Computed values

Crystal; Symmetry; Case; Functional; Remark; Result
Y2ScRh3(1 0 1); P4/mmm; thickness t = 9.4 Å; DFT-PBEsol; -; vacuum work function 3.15 eV
In2HgTe2; P-1; Pb substituting for In (next to 2 Hg and 4 Te), 1 in 12; SG4; doubtful: it includes the strain energy of another functional's geometry; substitution energy E_sub 0.10 eV
SrGeP2O8; C2/c; neutral H interstitial, 48-atom cell; MS-B86bl; -; "cell spin magnetic moment 1 μ_B; highest spin moment of any atom 0.436 μ_B"
Zn4Te3Se; R-3m; -; PBEsol+D3; doubtful: it includes the strain energy of another functional's geometry; E_form -0.30 eV atom⁻¹